DFT results

Task: estimate the r2SCAN result for 10H-zinc sulfide [P6_3mc] (at T = 600 K).
Answer: median MFP of heat-carrying phonons 130 nm, thermal-conductivity-weighted median phonon group velocity 2.6 km/s and median phonon scattering time for heat-carrying modes 46 ps

Task: estimate the r2SCAN+rVV10 result for Ba3In2P4 [C2/c] (at T = 300 K).
Answer: median MFP of heat-carrying phonons 42 nm, thermal-conductivity-weighted median phonon group velocity 2.1 km/s and median phonon scattering time for heat-carrying modes 19 ps

Task: estimate the r2SCAN result for MoSBr [F-43m] (at T = 600 K).
Answer: median MFP of heat-carrying phonons 26 nm, thermal-conductivity-weighted median phonon group velocity 2.4 km/s and median phonon scattering time for heat-carrying modes 9.8 ps

Q: What does r2SCAN give for LaYZn2As2O2 [P4mm] (at 600 K)?
A: The median MFP of heat-carrying phonons is 6.6 nm, the thermal-conductivity-weighted median phonon group velocity is 2.4 km/s and the median phonon scattering time for heat-carrying modes is 3.4 ps.

Task: estimate the r2SCAN+rVV10 result for αII-vanadyl phosphate (at T = 600 K).
Answer: median MFP of heat-carrying phonons 4.5 nm, thermal-conductivity-weighted median phonon group velocity 3.1 km/s and median phonon scattering time for heat-carrying modes 1.4 ps

Q: What does r2SCAN give for LuAgSe2 [P2_12_12_1] (at T = 300 K)?
A: The median MFP of heat-carrying phonons is 26 nm, the thermal-conductivity-weighted median phonon group velocity is 1.6 km/s and the median phonon scattering time for heat-carrying modes is 17 ps.

Task: estimate the r2SCAN result for Tb3WO6(BO3) [P6_3] (at T = 600 K).
Answer: median MFP of heat-carrying phonons 12 nm, thermal-conductivity-weighted median phonon group velocity 2.7 km/s and median phonon scattering time for heat-carrying modes 4.0 ps

Q: What does r2SCAN+rVV10 give for Y2Bi4S9 [P-3c1] (at 300 K)?
A: The median MFP of heat-carrying phonons is 43 nm, the thermal-conductivity-weighted median phonon group velocity is 1.7 km/s and the median phonon scattering time for heat-carrying modes is 22 ps.